1. non-crystalline GeSe, one H2O molecule, at the bottleneck of one simulation cell, centered 2.07 Å from the nearest atom of the unperturbed glass, shortest guest–host contact H···Se 2.00 Å: transition-state theory on r2SCAN+rVV10 (remark: not checked against measurements; a learned potential made the glass; bonds of the glass change; may hold only below about 10^4 Pa; what the saddle joins is unconfirmed; the barrier is only a lower bound for its path; a lower path may be missing; uncertain by an order of magnitude or more; a real film may be far more permeable) log10 permeability coefficient (mol m⁻¹ s⁻¹ Pa⁻¹) for that cell at 25 °C, dilute gas -31.8
2. amorphous SiOₓ with x = 1.5 (modelled as Si44O66), one Ar atom: transition-state theory on r2SCAN+rVV10 (remark: not checked against measurements; the glass is a bond-switching model; uncertain by an order of magnitude or more; a real film may be far more permeable; in some cells the top is approximate, as no saddle converged) log10 permeability in mol/(m s Pa) at 25 °C (dilute-gas limit, median of 5 cells) -35.9, log10 permeability in mol/(m s Pa) at 200 °C (dilute-gas limit, median of 5 cells) -27.9, log10 permeability in mol/(m s Pa) at 400 °C (dilute-gas limit, median of 5 cells) -23.9, log10 permeability in mol/(m s Pa) at 900 °C (dilute-gas limit, median of 5 cells) -19.7